First-principles data

* chalcopyrite CdSnP2 in I-42d, no. 122: r²SCAN+rVV10 V/N 25.2 A^3/atom
* CdSnSb2 in I-42d: r²SCAN density 5.63 g/cm³, E_hull (compound itself excluded from the hull) -27 meV/atom, cohesive energy of the solid 2.45 eV atom⁻¹, electronic density of states at the Fermi level N(EF) 0.00 per eV per atom
* hexagonal La2O2S: r²SCAN+rVV10 density 5.77 g/cm³, E_hull (compound itself excluded from the hull) -117 meV/atom, cohesive energy of the solid 6.95 eV atom⁻¹; vs observed: density = 5.77 g/cm³
* MnAl3 in I4/mmm: revTPSS formation energy -0.21 eV atom⁻¹; vs observed: MnAl3 (phase not stated): formation enthalpy = -15.3 kcal/mol (298 K)
* LiTbSb2 in P4/nmm, no. 129: r²SCAN shear modulus 34 GPa, Young's modulus 84 GPa
* Hf2Sb3Te in Cm, no. 8: r²SCAN+rVV10, with independent particles optical constant k of the film at 193 nm 2.64, thin-film refractive index (n) at λ = 193 nm 1.58
* Th2NiC2 in I4/mmm: r²SCAN+rVV10 V/N 17.3 A^3/atom
* Sr3(BO3)2 in Pnnm, no. 58, temperature: 300: r²SCAN c-axis κ_lat at 300 K from first-principles Boltzmann transport (r²SCAN) 3.15 W m-1 K-1
* BiCo2O6 in P-31m, no. 162: r²SCAN, from the optical spectrum plasma frequency of the conduction electrons 2.13 eV
* LiYB in Cmcm, no. 63: r²SCAN shear modulus 27 GPa, Young's modulus 63 GPa
* PbIn2O5 in Cmcm, no. 63: HSE calculated direct band gap 1.74 eV
* ZrSi2-type LuGe2: r²SCAN, for the best-conducting or the mean polarisation (remark: above a zero of ε1 at 2.95 eV that is too damped to count) Epl of the lowest plasmon mode (best-conducting or average polarization) 16.31 eV
* Nb4InC2 in Cmcm, no. 63: r²SCAN V/N 14.9 A^3/atom
* SmNi4As2 in P42/mnm, (211) surface, no spin: r²SCAN γ_surf 1.34 J/m^2
* InAl7N8 in Cm, no. 8: r²SCANh, of the electrons alone, at long wavelengths Δn 0.042, refraction index 2.085
* K2NaGaP2 in Ibam, no. 72: HSE magnetic moment 0.00 Bohr magnetons per atom
* Sc4In3Al in P4/mmm, no. 123: LDA calculated band gap Eg 0.00 eV
* luberoite (Pt5Se4): r²SCAN density 12.69 g/cm³, E_hull (compound itself excluded from the hull) -39 meV/atom, cohesive energy of the solid 4.65 eV atom⁻¹, electronic density of states at the Fermi level N(EF) 0.31 per eV per atom; vs observed: density = 13.02 g/cm³ (luberoite, calculated from X-ray cell)
* BeSnAsP in Cc, (110) surface: r²SCAN+rVV10 (remark: may be polar) γ_surf 1.13 J/m^2
* NaTaO3 (01-15) surface in R-3c, no. 167: r²SCAN γ_surf 1.24 J/m^2
* Mn7Pd9 (111) surface in I4/mmm, no. 139: r²SCAN γ_surf 1.62 J/m^2
* In2BiSe in I4_1/amd, no. 141: r²SCAN+rVV10 formation energy -0.30 eV atom⁻¹
* HgZn2SeS2 in Cmc2_1, no. 36: r²SCAN+rVV10 a-axis lattice thermal conductivity at 300 K (r2SCAN, phonon BTE) 1.67 W m-1 K-1, lattice contribution to the thermal conductivity along b at 300 K (Boltzmann transport, r2SCAN meta-GGA) 1.87 W m-1 K-1, c-axis κ_lat at 300 K from first-principles Boltzmann transport (r²SCAN) 2.49 W m-1 K-1, cutoff MFP giving half of the total lattice thermal conductivity at 300 K by the BTE with the r2SCAN meta-GGA 42.0 nm, direction-averaged phonon thermal conductivity of the isotopically pure crystal at 300 K from the Boltzmann transport equation with r2SCAN 2.05 W m-1 K-1, τ_4ph⁻¹/τ_tot⁻¹ for heat-carrying modes (r2SCAN-BTE, T = 300 K) 23.3 %
* Sr5Mo2N7 in P-1, no. 2: HSE calculated direct band gap 2.12 eV